Computed values

1. AlGaPtRu (space group No. 216): DFT (r2SCAN) average Bader volume per Ru atom 18.4 Å3, average Bader volume per Pt atom 21.4 Å3, average Bader volume per Ga atom 10.4 Å3, average Bader volume per Al atom 4.8 Å3
2. In₅Au₂Y₄ (space group No. 10): DFT (r2SCAN) 4d orbital population per Y atom (occupied states) 2.1, centre of gravity of the occupied Y 4d states with respect to the Fermi energy -2.30 eV, 5d orbital population per Au atom (occupied states) 9.5, centre of gravity of the occupied Au 5d states with respect to the Fermi energy -5.29 eV, 5s orbital population per In atom (occupied states) 1.2, centre of gravity of the occupied In 5s states with respect to the Fermi energy -5.61 eV
3. AlAuAg₂F₆ (space group No. 12): DFT (r2SCAN) electron effective mass at 2° from the normal to the bc plane 0.56 m0, m_e* along b 1.5 m0, effective mass m_n* for electrons 2° away from the c axis 2.7 m0
4. Ti₂As (space group No. 62): DFT (r2SCAN) reflectivity at 450 nm 49 %, reflectivity at 550 nm 50 %, reflectivity at 633 nm 52 %, reflectivity at 650 nm 52 %
5. Zn₂Pd₈As (space group No. 71): DFT (r2SCAN) first-neighbor distance r(Pd–As) 2.40 Å, first-neighbor distance r(Pd–Zn) 2.65 Å, Pd–Pd nearest-neighbor distance 2.70 Å
6. Ti₃ICl₇ (space group No. 8): r2SCAN+U+rVV10 shifted to the HSE06 gap n (E ∥ b, λ = 589 nm) 1.45, principal refractive index at 589 nm (axis inclined 4° to c) 2.03, 589 nm index of refraction with vibration direction approximately normal to (100) 2.19
7. Bi₂CaS₂F₄ (space group No. 139): DFT (r2SCAN) 2p orbital population per F atom (occupied states) 5.7, fluorine 2p band centre (filled states only, valence band top at zero) -4.04 eV
8. Rh₃LaC (space group No. 221): DFT (r2SCAN) stiffness matrix element C11 263 GPa, stiffness matrix element C12 157 GPa, stiffness matrix element C44 56.3 GPa
9. ReInSr₂N₄ (space group No. 2): DFT (r2SCAN) calculated spin-orbit-corrected direct band-gap energy 1.93 eV
10. AgPt₂Y₃ (space group No. 65): DFT (r2SCAN) N_4d(E_F) of Y in states/(eV·Y atom) 0.67, N_5d(E_F) of Pt in states/(eV·Pt atom) 0.21, N_4d(E_F) of Ag in states/(eV·Ag atom) 0.078
11. BaSrAuGe2Si (space group Fmmm): DFT (r2SCAN) mean net atomic charge of Ba from Bader analysis 1.28 e, mean net atomic charge of Sr from Bader analysis 1.40 e, mean net atomic charge of Au from Bader analysis -1.01 e, mean net atomic charge of Ge from Bader analysis -0.66 e, mean net atomic charge of Si from Bader analysis -0.36 e
12. Ga₄Cu₄Pd (space group No. 139): DFT (r2SCAN) interband ε_2 at 0.5 eV 55, interband ε_2 at 0.75 eV 26, interband ε_2 at 1 eV 36, interband ε_2 at 1.25 eV 34, interband ε_2 at 1.5 eV 24, interband ε_2 at 2 eV 16
13. FeCr₂ (space group No. 2): DFT (r2SCAN) largest sphere-integrated spin magnetisation 2.91 Bohr magnetons
14. Sc4Co (space group I41/amd): DFT (r2SCAN) scandium site moment 0.08 Bohr magnetons, cobalt site moment -0.03 Bohr magnetons
15. Nb₃InBa₄O₁₂ (space group No. 229): DFT (r2SCAN) magnetic moment 0.10 μB per atom
16. ZrGd₂O₅ (space group No. 63): DFT (r2SCAN) shear modulus of elasticity 43.9 GPa, E 120 GPa, Poisson coefficient 0.36, crystal density 6.23 g/cc, bulk modulus B 144 GPa, A^U 3.0
17. BaRhZn2 (space group R-3m): DFT (r2SCAN) energy width ΔE of the hyperbolic window 0.00 eV, mean interband ε″ (800–2500 nm) 26
18. AuPd₁₂Fe₃ (space group No. 123): DFT (r2SCAN) ΔE_f -0.14 eV per atom
19. LiSrLa3FeO8 (space group Amm2): r2SCAN+U first-neighbor distance r(Fe–O) 1.82 Å, first-neighbor distance r(Li–O) 1.95 Å, first-neighbor distance r(La–O) 2.32 Å, first-neighbor distance r(Sr–O) 2.48 Å
20. GaTcTi₂ (space group No. 123): DFT (r2SCAN) V_zz(Ti) -1.27 ×10²¹ V/m², asymmetry parameter of the electric field gradient at Ti 0.00, absolute value of the nuclear quadrupole coupling constant of titanium 7.61 MHz, highest Ti NQR frequency 1.63 MHz, V_zz(Tc) 6.50 ×10²¹ V/m², asymmetry parameter of the electric field gradient at Tc 0.00
21. La₄O₄ICl₃ (space group No. 99): r2SCAN shifted to the HSE06 gap with spin–orbit coupling refractive index in the long-wavelength limit 2.02, electronic contribution to the dielectric constant 4.09, RI at 589 nm 2.06, birefringence in the long-wavelength limit 0.037, optical birefringence at 589 nm 0.039, Abbe number V_d 36
22. In₂Ca₂Sr₂N (space group No. 141): DFT (r2SCAN) reflectivity at 450 nm 42 %, reflectivity at 550 nm 48 %, reflectivity at 633 nm 54 %, reflectivity at 650 nm 54 %
23. Sn₂AgGeTe₄ (space group No. 10): r2SCAN+rVV10 ΔE_f -0.17 eV per atom
24. Zn₂FeP₂O₈ (space group No. 2): r2SCAN+U stiffness matrix element C45 -2.5 GPa, stiffness matrix element C46 -10.1 GPa, stiffness matrix element C56 -3.6 GPa
25. CoYBa₂O₅ (space group No. 4): r2SCAN+U electron effective mass m* parallel to the reciprocal axis a* 14 m0, c-axis electron effective mass 38 m0
26. Bi₂Te₃ (space group No. 62): r2SCAN with spin–orbit coupling valence-band spin splitting 0.00 meV, valence-band spin-splitting coefficient α 0.00 eV Å, CB spin splitting 0.00 meV, spin-splitting parameter α of the conduction band 0.00 eV Å
27. PuPb₂RbCl₈ (space group No. 47): r2SCAN+rVV10 shifted to the HSE06 gap optical absorption edge at 1 μm⁻¹ (direct transitions only) 5.28 eV, calculated E_onset − E_g 1.82 eV, optical absorption edge at 10 μm⁻¹ (direct transitions only) 6.35 eV, direct optical absorption coefficient α at λ = 589 nm 0.00 per μm, maximum theoretical PV efficiency for a 0.5-micrometer-thick absorber (direct absorption only) 0.1 %
28. Al₂GaPt₉ (space group No. 123): DFT (r2SCAN) ΔE_f -0.64 eV per atom
29. PdCd₂Rb₂Br₈ (space group No. 12): r2SCAN+rVV10 hull distance 36 meV per atom, cohesive energy of the solid 2.77 eV per atom, crystal density 4.85 g/cc
30. Ca4Ag2O (space group I4/mmm): DFT (r2SCAN) fraction of daylight transmitted by a 10-nm-thick film 57 %, energy width ΔE of the hyperbolic window 0.00 eV, mean interband ε″ (800–2500 nm) 26
31. Au₄Cu₄Pd₅ (space group No. 87): DFT (r2SCAN) 4d orbital population per Pd atom (occupied states) 9.4, centre of gravity of the occupied Pd 4d states with respect to the Fermi energy -2.36 eV, 3d orbital population per Cu atom (occupied states) 9.8, centre of gravity of the occupied Cu 3d states with respect to the Fermi energy -2.12 eV, 5d orbital population per Au atom (occupied states) 9.7, centre of gravity of the occupied Au 5d states with respect to the Fermi energy -4.31 eV
32. Bi₃In₁₂Zn (space group No. 123): DFT (r2SCAN) real part of the dielectric function at 633 nm -29, dielectric loss factor ε″ at 633 nm wavelength 23